Calculated properties

HSE06 run on polar orthorhombic (Pca21) ZrO2 with La on 6.25% of the cation sites, Ga on 6.25% of the cation sites and compensating vacancies on 3.12% of the O sites, stress-free, one quasi-random Zr28La2Ga2O62 cell, single domain, axis 1 the long one and 3 along the polarization as counted from fluorite (remark: not checked against measurements; the polar phase is strongly distorted) finished: piezoelectric coefficient d33 = -0.4 pm/V, piezoelectric coefficient d31 = 2.0 pm/V, piezoelectric coefficient d32 = -6.2 pm/V, piezoelectric coefficient d15 = -3.3 pm/V, piezoelectric coefficient d24 = 16.1 pm/V, film piezoelectric modulus d33,f under substrate clamping, along c = -2.10 pm/V
r²SCAN run on wurtzite Al0.75Sc0.25N with Ca on 8.33% of the cation sites and Hf on 8.33% of the cation sites, stress-free, one quasi-random Al28Sc12Hf4Ca4N48 cell, single domain (remark: the same calculation in r2SCAN+rVV10 missed its lab check) finished: piezoelectric coefficient d33 = 25.5 pm/V, piezoelectric coefficient d31 = -9.4 pm/V, piezoelectric coefficient d15 = -2.7 pm/V, film piezoelectric modulus d33,f under substrate clamping, along c = 13.07 pm/V
HSE06 run on polar o-Hf0.5Zr0.5O2 with 9.38% of the cations replaced by Co and 4.69% of the O sites left vacant as compensation, σ = 0, Zr15Hf14Co3O61 SQS (one configuration), monodomain, direction 1 = longest axis, direction 3 = +P defined from the fluorite structure (remark: not checked against measurements) finished: piezoelectric coefficient d33 = -1.2 pm/V, piezoelectric coefficient d31 = 2.4 pm/V, piezoelectric coefficient d32 = -2.7 pm/V, piezoelectric coefficient d15 = 4.5 pm/V, piezoelectric coefficient d24 = 15.1 pm/V, film piezoelectric modulus d33,f under substrate clamping, along c = -1.51 pm/V
r2SCAN+rVV10 run on polar orthorhombic (Pca21) HfO2 with La on 6.25% of the cation sites, Gd on 6.25% of the cation sites and compensating vacancies on 3.12% of the O sites, stress-free, one quasi-random Hf28La2Gd2O62 cell, single domain, axis 1 the long one and 3 along the polarization as counted from fluorite (remark: not checked against measurements) finished: piezoelectric coefficient d33 = -1.5 pm/V, piezoelectric coefficient d31 = 1.5 pm/V, piezoelectric coefficient d32 = -2.6 pm/V, piezoelectric coefficient d15 = 1.3 pm/V, piezoelectric coefficient d24 = 12.9 pm/V, film piezoelectric modulus d33,f under substrate clamping, along c = -2.01 pm/V
r2SCAN+rVV10 run on polar orthorhombic (Pca21) Hf0.25Zr0.75O2 with Ca on 3.12% of the cation sites and compensating vacancies on 1.56% of the O sites, stress-free, one quasi-random Zr24Hf7CaO63 cell, single domain, axis 1 the long one and 3 along the polarization as counted from fluorite (remark: not checked against measurements) finished: piezoelectric coefficient d33 = -2.3 pm/V, piezoelectric coefficient d31 = -1.6 pm/V, piezoelectric coefficient d32 = -3.3 pm/V, piezoelectric coefficient d15 = -2.4 pm/V, piezoelectric coefficient d24 = 7.8 pm/V, film piezoelectric modulus d33,f under substrate clamping, along c = -3.88 pm/V
LDA run on ZrO2 (Pca2₁) doped with C at 6.25% of the cation sublattice, σ = 0, Zr30C2O64 SQS (one configuration), monodomain, direction 1 = longest axis, direction 3 = +P defined from the fluorite structure (remark: not checked against measurements) finished: piezoelectric coefficient d33 = -1.5 pm/V, piezoelectric coefficient d31 = -0.8 pm/V, piezoelectric coefficient d32 = -2.3 pm/V, piezoelectric coefficient d15 = -1.2 pm/V, piezoelectric coefficient d24 = 8.6 pm/V, film piezoelectric modulus d33,f under substrate clamping, along c = -2.59 pm/V
HSE06 run on wurtzite GaN alloyed with Sr and Zr at 12.5% and 12.5% of the cation sites, respectively, fully relaxed, single Ga36Sr6Zr6N48 SQS, single domain (remark: the same calculation in r2SCAN+rVV10 missed its lab check) finished: piezoelectric coefficient d33 = 6.0 pm/V, piezoelectric coefficient d31 = -2.8 pm/V, piezoelectric coefficient d15 = -4.0 pm/V, film piezoelectric modulus d33,f under substrate clamping, along c = 3.73 pm/V
LDA run on wurtzite GaN alloyed with Zn and Si at 16.7% and 16.7% of the cation sites, respectively, fully relaxed, single Ga32Zn8Si8N48 SQS, single domain (remark: the same calculation in r2SCAN+rVV10 missed its lab check) finished: piezoelectric coefficient d33 = 2.7 pm/V, piezoelectric coefficient d31 = -1.5 pm/V, piezoelectric coefficient d15 = -3.3 pm/V, film piezoelectric modulus d33,f under substrate clamping, along c = 1.96 pm/V
r2SCAN+rVV10 run on wurtzite Al0.67Sc0.33N alloyed with Zn and Hf at 4.17% and 4.17% of the cation sites, respectively, fully relaxed, single Al28Sc16Hf2Zn2N48 SQS, single domain (remark: this method missed its lab check) finished: piezoelectric coefficient d33 = 28.9 pm/V, piezoelectric coefficient d31 = -10.4 pm/V, piezoelectric coefficient d15 = -2.5 pm/V, film piezoelectric modulus d33,f under substrate clamping, along c = 14.15 pm/V
r²SCAN run on wurtzite GaN alloyed with Ca and Ge at 25% and 25% of the cation sites, respectively, fully relaxed, single Ga24Ca12Ge12N48 SQS, single domain (remark: the same calculation in r2SCAN+rVV10 missed its lab check) finished: piezoelectric coefficient d33 = 7.1 pm/V, piezoelectric coefficient d31 = -3.2 pm/V, piezoelectric coefficient d15 = -2.8 pm/V, film piezoelectric modulus d33,f under substrate clamping, along c = 4.39 pm/V
r²SCAN run on Ga0.75Sc0.25N (wurtzite), Y content 16.7% of cation sites, fully relaxed, single Ga28Sc12Y8N48 SQS, single domain (remark: the same calculation in r2SCAN+rVV10 missed its lab check) finished: piezoelectric coefficient d33 = 22.5 pm/V, piezoelectric coefficient d31 = -8.6 pm/V, piezoelectric coefficient d15 = -3.7 pm/V, film piezoelectric modulus d33,f under substrate clamping, along c = 11.65 pm/V
r²SCAN run on polar o-Hf0.5Zr0.5O2 with 18.8% of the cations replaced by Cr and 4.69% of the O sites left vacant as compensation, σ = 0, Hf13Zr13Cr6O61 SQS (one configuration), monodomain, direction 1 = longest axis, direction 3 = +P defined from the fluorite structure (remark: not checked against measurements; uncertain, as one strain is very soft) finished: piezoelectric coefficient d33 = -8.3 pm/V, piezoelectric coefficient d31 = -3.4 pm/V, piezoelectric coefficient d32 = -4.1 pm/V, piezoelectric coefficient d15 = -16.4 pm/V, piezoelectric coefficient d24 = 3.2 pm/V
HSE06 run on polar orthorhombic (Pca21) Hf0.5Zr0.5O2 with Mn on 3.12% of the cation sites and compensating vacancies on 1.56% of the O sites, stress-free, one quasi-random Zr16Hf15MnO63 cell, single domain, axis 1 the long one and 3 along the polarization as counted from fluorite (remark: not checked against measurements) finished: piezoelectric coefficient d33 = -1.3 pm/V, piezoelectric coefficient d31 = -3.7 pm/V, piezoelectric coefficient d32 = -2.2 pm/V, piezoelectric coefficient d15 = -3.5 pm/V, piezoelectric coefficient d24 = 6.5 pm/V, film piezoelectric modulus d33,f under substrate clamping, along c = -2.93 pm/V
LDA run on wurtzite AlN alloyed with Be and Si at 4.17% and 4.17% of the cation sites, respectively, fully relaxed, single Al44Be2Si2N48 SQS, single domain (remark: the same calculation in r2SCAN+rVV10 missed its lab check) finished: piezoelectric coefficient d33 = 5.7 pm/V, piezoelectric coefficient d31 = -2.4 pm/V, piezoelectric coefficient d15 = -2.9 pm/V, film piezoelectric modulus d33,f under substrate clamping, along c = 4.32 pm/V
HSE06 run on polar orthorhombic (Pca21) HfO2 with Mn on 3.12% of the cation sites and compensating vacancies on 1.56% of the O sites, stress-free, one quasi-random Hf31MnO63 cell, single domain, axis 1 the long one and 3 along the polarization as counted from fluorite (remark: not checked against measurements) finished: piezoelectric coefficient d33 = -1.4 pm/V, piezoelectric coefficient d31 = -3.6 pm/V, piezoelectric coefficient d32 = -1.7 pm/V, piezoelectric coefficient d15 = -3.4 pm/V, piezoelectric coefficient d24 = 5.5 pm/V, film piezoelectric modulus d33,f under substrate clamping, along c = -2.86 pm/V
r²SCAN run on polar o-ZrO2 with 6.25% of the cations replaced by Sc and 1.56% of the O sites left vacant as compensation, σ = 0, Zr30Sc2O63 SQS (one configuration), monodomain, direction 1 = longest axis, direction 3 = +P defined from the fluorite structure (remark: not checked against measurements) finished: piezoelectric coefficient d33 = -1.5 pm/V, piezoelectric coefficient d31 = -3.2 pm/V, piezoelectric coefficient d32 = -2.9 pm/V, piezoelectric coefficient d15 = -3.3 pm/V, piezoelectric coefficient d24 = 9.0 pm/V, film piezoelectric modulus d33,f under substrate clamping, along c = -3.29 pm/V
HSE06 run on polar o-Hf0.5Zr0.5O2 with 6.25% of the cations replaced by Ni and 3.12% of the O sites left vacant as compensation, σ = 0, Hf15Zr15Ni2O62 SQS (one configuration), monodomain, direction 1 = longest axis, direction 3 = +P defined from the fluorite structure (remark: not checked against measurements) finished: piezoelectric coefficient d33 = -0.6 pm/V, piezoelectric coefficient d31 = -2.5 pm/V, piezoelectric coefficient d32 = -1.9 pm/V, piezoelectric coefficient d15 = -1.7 pm/V, piezoelectric coefficient d24 = 7.5 pm/V, film piezoelectric modulus d33,f under substrate clamping, along c = -1.88 pm/V
r2SCAN+rVV10 run on polar orthorhombic (Pca21) ZrO2 with Si on 6.25% of the cation sites and Ce on 6.25% of the cation sites, σ = 0, Zr28Si2Ce2O64 SQS (one configuration), monodomain, direction 1 = longest axis, direction 3 = +P defined from the fluorite structure (remark: not checked against measurements) finished: piezoelectric coefficient d33 = -4.0 pm/V, piezoelectric coefficient d31 = -4.2 pm/V, piezoelectric coefficient d32 = -4.1 pm/V, piezoelectric coefficient d15 = -5.3 pm/V, piezoelectric coefficient d24 = 14.7 pm/V, film piezoelectric modulus d33,f under substrate clamping, along c = -6.48 pm/V
HSE06 run on polar orthorhombic (Pca21) ZrO2 with La on 6.25% of the cation sites, Gd on 6.25% of the cation sites and compensating vacancies on 3.12% of the O sites, stress-free, one quasi-random Zr28La2Gd2O62 cell, single domain, axis 1 the long one and 3 along the polarization as counted from fluorite (remark: not checked against measurements; the polar phase is strongly distorted; uncertain, as one strain is very soft; functionals disagree widely) finished: piezoelectric coefficient d33 = 0.8 pm/V
r²SCAN run on polar orthorhombic (Pca21) ZrO2 with Sc on 3.12% of the cation sites and Ta on 3.12% of the cation sites, σ = 0, Zr30ScTaO64 SQS (one configuration), monodomain, direction 1 = longest axis, direction 3 = +P defined from the fluorite structure (remark: not checked against measurements) finished: piezoelectric coefficient d33 = -1.8 pm/V, piezoelectric coefficient d31 = -4.3 pm/V, piezoelectric coefficient d32 = -2.9 pm/V, piezoelectric coefficient d15 = -4.0 pm/V, piezoelectric coefficient d24 = 8.5 pm/V, film piezoelectric modulus d33,f under substrate clamping, along c = -3.93 pm/V
r²SCAN run on polar orthorhombic (Pca21) ZrO2 with uncompensated vacancies on 4.69% of the O sites, stress-free, Zr32O61 cell, single domain, axis 1 the long one and 3 along the polarization as counted from fluorite (remark: not checked against measurements) finished: piezoelectric coefficient d33 = -4.6 pm/V, piezoelectric coefficient d31 = -2.1 pm/V, piezoelectric coefficient d32 = -2.7 pm/V, piezoelectric coefficient d15 = -3.0 pm/V, piezoelectric coefficient d24 = 8.3 pm/V, film piezoelectric modulus d33,f under substrate clamping, along c = -6.17 pm/V
PBEsol run on ZnO (wurtzite), Mg content 58.3% of cation sites, fully relaxed, single Mg28Zn20O48 SQS, single domain (remark: the same calculation in r2SCAN+rVV10 missed its lab check) finished: piezoelectric coefficient d33 = 19.3 pm/V, piezoelectric coefficient d31 = -8.4 pm/V, piezoelectric coefficient d15 = -9.7 pm/V, film piezoelectric modulus d33,f under substrate clamping, along c = 9.31 pm/V
HSE06 run on wurtzite GaN alloyed with Ca and Zr at 8.33% and 8.33% of the cation sites, respectively, fully relaxed, single Ga40Ca4Zr4N48 SQS, single domain (remark: the same calculation in r2SCAN+rVV10 missed its lab check) finished: piezoelectric coefficient d33 = 5.4 pm/V, piezoelectric coefficient d31 = -2.4 pm/V, piezoelectric coefficient d15 = -3.7 pm/V, film piezoelectric modulus d33,f under substrate clamping, along c = 3.72 pm/V
r2SCAN+rVV10 run on GaN (wurtzite), B content 8.33% of cation sites, fully relaxed, single Ga44B4N48 SQS, single domain (remark: this method missed its lab check) finished: piezoelectric coefficient d33 = 2.0 pm/V, piezoelectric coefficient d31 = -1.1 pm/V, piezoelectric coefficient d15 = -2.5 pm/V, film piezoelectric modulus d33,f under substrate clamping, along c = 1.43 pm/V
HSE06 run on polar o-ZrO2 with 6.25% of the cations replaced by Ni and 3.12% of the O sites left vacant as compensation, σ = 0, Zr30Ni2O62 SQS (one configuration), monodomain, direction 1 = longest axis, direction 3 = +P defined from the fluorite structure (remark: not checked against measurements) finished: piezoelectric coefficient d33 = -0.5 pm/V, piezoelectric coefficient d31 = -2.4 pm/V, piezoelectric coefficient d32 = -2.7 pm/V, piezoelectric coefficient d15 = -1.9 pm/V, piezoelectric coefficient d24 = 9.8 pm/V, film piezoelectric modulus d33,f under substrate clamping, along c = -1.95 pm/V
PBEsol run on Al0.75Sc0.25N (wurtzite), Gd content 8.33% of cation sites, fully relaxed, single Al32Sc12Gd4N48 SQS, single domain (remark: the same calculation in r2SCAN+rVV10 missed its lab check) finished: piezoelectric coefficient d33 = 22.1 pm/V, piezoelectric coefficient d31 = -8.4 pm/V, piezoelectric coefficient d15 = -3.7 pm/V, film piezoelectric modulus d33,f under substrate clamping, along c = 11.94 pm/V
r²SCAN run on wurtzite AlN with Mg on 4.17% of the cation sites and Ge on 4.17% of the cation sites, stress-free, one quasi-random Al44Mg2Ge2N48 cell, single domain (remark: the same calculation in r2SCAN+rVV10 missed its lab check) finished: piezoelectric coefficient d33 = 5.0 pm/V, piezoelectric coefficient d31 = -2.0 pm/V, piezoelectric coefficient d15 = -2.6 pm/V, film piezoelectric modulus d33,f under substrate clamping, along c = 3.83 pm/V
HSE06 run on Hf0.5Zr0.5O2 (Pca2₁) doped with Ce at 12.5% of the cation sublattice, σ = 0, Hf14Zr14Ce4O64 SQS (one configuration), monodomain, direction 1 = longest axis, direction 3 = +P defined from the fluorite structure (remark: not checked against measurements) finished: piezoelectric coefficient d33 = -1.9 pm/V, piezoelectric coefficient d31 = -4.2 pm/V, piezoelectric coefficient d32 = -1.8 pm/V, piezoelectric coefficient d15 = -3.7 pm/V, piezoelectric coefficient d24 = 6.7 pm/V, film piezoelectric modulus d33,f under substrate clamping, along c = -3.65 pm/V
HSE06 run on Al0.67Sc0.33N (wurtzite), Lu content 4.17% of cation sites, fully relaxed, single Al30Sc16Lu2N48 SQS, single domain (remark: the same calculation in r2SCAN+rVV10 missed its lab check) finished: piezoelectric coefficient d33 = 26.9 pm/V, piezoelectric coefficient d31 = -9.6 pm/V, piezoelectric coefficient d15 = -2.1 pm/V, film piezoelectric modulus d33,f under substrate clamping, along c = 13.62 pm/V
LDA run on polar orthorhombic (Pca21) Hf0.25Zr0.75O2 with Sc on 6.25% of the cation sites and compensating vacancies on 1.56% of the O sites, stress-free, one quasi-random Zr23Hf7Sc2O63 cell, single domain, axis 1 the long one and 3 along the polarization as counted from fluorite (remark: not checked against measurements) finished: piezoelectric coefficient d33 = -2.9 pm/V, piezoelectric coefficient d31 = -0.3 pm/V, piezoelectric coefficient d32 = -2.7 pm/V, piezoelectric coefficient d15 = -1.5 pm/V, piezoelectric coefficient d24 = 9.1 pm/V, film piezoelectric modulus d33,f under substrate clamping, along c = -3.91 pm/V
HSE06 run on wurtzite-phase GaN in which arsenic occupies 8.33% of the anion positions, Ga48N44As4 supercell, cell relaxed to zero stress, no domain walls (remark: the same calculation in r2SCAN+rVV10 missed its lab check) finished: piezoelectric coefficient d33 = 2.6 pm/V, piezoelectric coefficient d31 = -1.2 pm/V, piezoelectric coefficient d15 = -2.5 pm/V, film piezoelectric modulus d33,f under substrate clamping, along c = 1.98 pm/V
HSE06 run on wurtzite ZnO alloyed with Li and Ga at 25% and 25% of the cation sites, respectively, fully relaxed, single Zn24Li12Ga12O48 SQS, single domain (remark: the same calculation in r2SCAN+rVV10 missed its lab check) finished: piezoelectric coefficient d33 = 10.4 pm/V, piezoelectric coefficient d31 = -4.7 pm/V, piezoelectric coefficient d15 = -9.6 pm/V, film piezoelectric modulus d33,f under substrate clamping, along c = 6.53 pm/V